DFT results

| crystal | space group | case | functional | remark | work function φ [eV] |
|---|---|---|---|---|---|
| GaGeLaZn2(1 0 0) slab | No. 44 | 8.5 Å film | PBEsol | - | 4.0 |
| ordered FeGa0.2Al0.8(1 0 1) slab | No. 123 | 8.4 Å film | PBEsol | - | 4.1 |
| MoNi4 | I4/m | (101) surface, 6.0 Å film | AM05 | - | 4.3 |
| indium(I) selenide(0001) slab | No. 194 | 16.9 Å film | r²SCAN-L | - | 3.4 |
| La2Pd2Sn(1 0 0) slab | No. 127 | 15.6 Å film | PBEsol | - | 2.8 |
| ordered Sr0.5Ca0.5Si2(11-20) slab | No. 164 | 7.8 Å film | HSE06 | doubtful: this k-mesh is coarse for a metal | 3.5 |
| CoNi2Ru(11-20) slab | No. 166 | 3.8 Å film | r2SCAN | doubtful | 4.3 |
| Co2PtSi2 | - | slab cut parallel to the (100) plane, about 13 Å thick (on the ordered crystal's own axes), with Ir for the outermost Co | HSE06 | - | 4.8 |